Within AM05, pyrite CoS2 is found to have a near-Fermi-level density of states (DOS, window half-width ≈ 0.4 eV) of 0.752 states/eV per atom, a spin polarisation of the electronic states near the Fermi level of 2.44 % and a highest spin moment of any atom of 0.177 μ_B. Experimentally, it has an ordered moment of 0.9 μB (pyrite type, for Co, neutron diffraction and NMR).
Gold incorporated on the cadmium sublattice (AuCd) (site 5 of 8) in Cd8 S3 Se5 Te4 Zn4 (space group P1) (6.25% Au) was studied in PBEsol, where its unit-cell edge length a equals 8.068 Å, its b-axis lattice constant equals 8.374 Å, its length of lattice vector c equals 11.03 Å, its average of the 4 shortest interatomic distances from the doping site equals 2.685 Å and its ΔV/V (per-atom volumes) equals -0.971 %.